Simulation summary

Q: What does rev-vdW-DF2 give for the band of the O-H stretch of hydrogen-bonded OH bonded to Si (the lower in wavenumber of 2 such; one mode per cell) at the reacting site after the step O-MoCl4* + H2O → O-MoCl3(OH)* + HCl (earlier: MoCl5 binds at O-H and loses Cl as HCl) on α-cristobalite SiO2(101) with 4.9 single silanols per nm² (1.6 nm² cell) (remark: such values missed their lab check in r2SCAN+rVV10; the product may have lower forms)?
A: The harmonic frequency is 3433 cm^-1.

Q: What does PBEsol on HSE06 geometries give for an osmium-for-magnesium substitution in rock salt MgO (charge +2, spin 1, about D4h symmetry, nucleus: O with 1 Os at 2.05 Å and 5 Mg at 2.14 to 2.21 Å, 2.05 Å from the atom with the most spin, mean of 4 alike)?
A: The Fermi contact hyperfine coupling a_iso of ¹⁷O is -0.82 MHz, the anisotropic ¹⁷O hyperfine coupling constant b (A∥ = a + 2b) is -4.79 MHz, the nuclear quadrupole coupling constant of ¹⁷O is -4.30 MHz and the net unpaired spin inside the atomic Voronoi polyhedron is 0.059 electrons.

Q: What does harmonic transition-state theory on optB88-vdW//rev-vdW-DF2 give for HCOOH(ads) → HCOO(ads) + H(ads) on Ru(0001) at a CH3 precoverage of 5.9 nm⁻² (periodic surface cell of 1.02 square nanometres) (remark: the same calculation in rev-vdW-DF2 missed its lab check on clean surfaces' barriers; any barrier to entering the layer is left out)?
A: The log10 of the reactive sticking coefficient at 300 °C, neglecting site blocking by the layer is 0.0.

Q: What does HSE06 on r2SCAN geometries give for an O atom (bonded to 1 In and 3 Ga; 3.63 Å from the defect) at an O vacancy (charge 0; the missing O was bonded to 1 In and 2 Ga; nearest metals In at 1.8 Å, Ga at 1.8 Å, Ga at 2.7 Å, Ga at 3.0 Å and In at 3.6 Å) in non-crystalline In-Ga oxide of metal composition In:Ga = 2:1 (remark: such values missed their lab check; a learned potential made the glass; the structure isn't a minimum in HSE06; it may ionize in a larger cell)?
A: The C_Q(¹⁷O) is 4.15 MHz.

Task: estimate the r2SCAN+rVV10 result for a surface Zr atom (bonded to 5 O, and to Cl of the adsorbate; 1.0 Å below the adsorbate-free surface's top heavy atom; one of 2 alike) beside the adsorbed product of the step SiCl3* → SiCl2* + Cl* (earlier: Si2Cl6 dissociates at its bond to SiCl3; SiCl3 = trichlorosilyl) on clean (-111) face of ZrO2 in the monoclinic phase (at a coverage of 0.75/nm²) (remark: the product may have lower forms).
Answer: minimum bond distance r_min(Zr–O) 1.94 Å, largest bond length d(Zr–O) 2.18 Å and surface–adsorbate Zr–Cl bond length 2.99 Å

Q: What does r2SCAN give for a hafnium-for-yttrium substitution neighboring a zirconium-for-yttrium substitution in cubic Y2O3 (charge 0, on the Y site with 6 O at 2.25 to 2.33 Å, atom: O with 1 Hf at 2.02 Å and 2 Y at 2.24 to 2.31 Å, 2.0 Å from the defect)?
A: The ground-state Bader charge of O is -1.40 e and the change in O Bader charge relative to the perfect crystal is 0.07 e.

Q: What does r2SCAN-D4//ωB97X-D3(BJ) give for gaseous Mn(iPr-amd)2 (name: bis(N,N'-diisopropylacetamidinato)manganese) (remark: not checked against measurements; the ion is at best metastable)?
A: The adiabatic electron affinity Eea is -0.47 eV and the VDE (anion) is 0.73 eV.

Task: estimate the result of a collision-limit estimate on PBE0-D3(BJ) for the gas-phase reaction ReMe(CO)5 → Re(CO)5 + Me (remark: not checked against measurements).
Answer: log10 of the upper limit to the high-pressure-limit rate constant (s⁻¹) at 200 °C -6.6, log10 of the upper limit to the high-pressure-limit rate constant (s⁻¹) at 300 °C -2.3 and log10 of the upper limit to the high-pressure-limit rate constant (s⁻¹) at 400 °C 0.7

Task: estimate the r2SCAN + transition-state theory with a kT/h prefactor result for a Si3≡Si• dangling bond near the HfSiO4/Si(001) interface (0.5 Å into the Si from interface 2, the lower (001) face of Si against HfSiO4, total charge -1, reaction: Si-H → H in one of that atom's back bonds) (remark: one path at one site in one model; a carrier stays in the bands, so the reacting atoms have another charge; the same calculation in HSE06 missed its lab check).
Answer: decadic logarithm of the forward rate constant in 1/s, corrected for zero-point energy, at 125 °C -6.4 and decadic logarithm of the forward rate constant in 1/s, corrected for zero-point energy, at 400 °C 1.7

Task: estimate the r2SCAN+rVV10 on rescaled rev-vdW-DF2 geometries result for interstitial N in the subsurface of Al/Ru-terminated RuAl(110) (1.3 N nm⁻², minimum-energy subsurface site no deeper than 2.15 Å) (remark: the same calculation in rev-vdW-DF2 missed its lab check on pure metals; the slab may have a lower magnetic state).
Answer: E_abs(N) vs. NH3(g) − 3/2 H2(g) (exothermic if < 0) 1.32 eV and relative energy vs. surface N 1.33 eV

Task: estimate the LAK on r2SCAN geometries result for a Zn atom (bonded to 4 O; 2.57 Å from the defect) at interstitial H (charge +1; as a hydroxyl; nearest metals Zn at 2.4 Å, Zn at 2.4 Å, Zn at 2.6 Å, In at 2.6 Å and In at 2.9 Å) in non-crystalline In-Zn oxide of metal composition In:Zn = 1:3 (remark: such values missed their lab check; a learned potential made the glass).
Answer: ⁶⁷Zn NMR quadrupolar coupling parameter C_Q 23.2 MHz

Q: What does PBEsol + Kubo-Greenwood give for randomly distributed Sn_Si substitutional defects in cubic CoSi2 (No. 225) (Si-site fraction 4%, overall site fraction 2.9/100, no phonons, direction-averaged) (remark: the extrapolation to zero broadening is over 20% unsure)?
A: The residual (zero-temperature) resistivity is 4.1 uOhm cm and the residual resistivity per unit defect concentration is 1.4 μΩ cm per % of sites.

Q: What does LAK on r2SCAN geometries give for an In atom (neighbours O at 2.11, 2.20, 2.21, 2.25 and 2.40 Å; H at 1.85 Å; nearest metal Ga at 3.16 Å; 1.85 Å from the defect) at interstitial H (charge -1; as H on metal; nearest metals In at 1.8 Å, In at 1.9 Å, In at 2.7 Å, In at 3.0 Å and Zn at 3.2 Å) in amorphous indium gallium zinc oxide with an atomic ratio of In:Ga:Zn = 3:2:1 (remark: such values missed their lab check, which had only other elements; a learned potential made the glass; usually not the lowest form at this charge)?
A: The ¹¹⁵In quadrupole coupling C_Q (eQV_zz/h) is -248 MHz and the EFG asymmetry parameter η is 0.67.

Task: estimate the HSE06 ΔSCF on r2SCAN geometries result for a Ga atom (neighbours O at 1.83, 1.84 and 1.88 Å; H at 1.62 Å; nearest metal Ga at 3.02 Å; 1.62 Å from the defect) at an O vacancy holding one H (charge +1; as H on metal; the missing O was bonded to 1 In and 2 Ga; nearest metals Ga at 1.8 Å, In at 1.9 Å, Ga at 2.8 Å, Ga at 3.3 Å and Ga at 3.4 Å) in amorphous indium gallium zinc oxide with an atomic ratio of In:Ga:Zn = 2:3:1 (remark: not checked against measurements; a learned potential made the glass; without the cell's charged background, about 0.2 eV higher per unit of positive charge).
Answer: Ga 2p chemical shift in binding energy, referenced to the average of all Ga sites in the defect-free film 0.42 eV

Q: What does PBEsol ΔSCF on r2SCAN+rVV10 geometries give for a surface F atom (bonded to Hf, and to Ta of the adsorbate; 0.1 Å above the adsorbate-free surface's top heavy atom) beside intact adsorbed TaCl5 on fluorinated monoclinic HfO2(-111), with 18.3 F per nm² (coverage 0.76 per nm²) (remark: its lab check passed, but had no case like this; the surface is metastable, as it has a lower form; partly dissociated, with a bond stretched by over 18%; a bond of the surface opens)?
A: The EB(F 1s) (adsorbate-free surface E_vac = 0, calibrated to one experimental line) is 692.76 eV.

Q: What does HSE06 give for a tantalum-for-hafnium substitution neighboring hydrogen in an interstitial position in ordered Hf0.5Zr0.5O2 (No. 7) (overall spin moment 0 μB when the defect charge is +2, 1 μB when it is +1) (remark: one charge is never the lowest (negative U); the pair isn't bound at some charges; the host also self-traps holes; such energies were too low in their lab check)?
A: The vertical emission energy for radiative capture of a hole by the defect in charge state +1 is 3.52 eV and the vertical photoionization energy for hole emission from charge state +2 is 5.32 eV.